Crystal	System	Functional	Remark	Length of the shortest adsorbate-to-surface N-Ta bond [angstrom]
NH3 adsorbed on bare θ-TaN(0001), ending in Ta	coverage 1.12 per nm², intact	RPBE	the surface is metastable, as it has a lower form	2.34
HNMe2 adsorbed on bare Ta(110)	coverage 0.81 per nm², intact	vdW-DF2	-	2.44